DFT results

| Formula | Space group | Functional | Bulk modulus [GPa] |
|---|---|---|---|
| La2NbO8Ta | C2 | SevenNet-l3i5 (machine-learned potential) | 111 |
| Co4NbSi4V3 | Pm | PET-OMat-S (machine-learned potential) | 205 |